1. isolated slab with 6 metal-atom layers built from bulk P21/c Hf0.5Zr0.5O2 in the (100) orientation, interleaved Hf and Zr planes, top and bottom surfaces each with 2 NH3 adsorbed per 27 Å² cell: PBEsol on r²SCAN+rVV10 geometries (remark: not checked against measurements; sensitive to the arrangement of H) magnitude of the vacuum-level step across the film 0.01 eV
2. free-standing (010) slab of polar orthorhombic (Pca21) HfO2 with 8 cation layers, c as the polar axis, uptake of 2 H2O per surface in a 26 Å² cell: LDA on r²SCAN+rVV10 geometries (remark: not checked against measurements; sensitive to the arrangement of H) magnitude of the vacuum-level step across the film 0.00 eV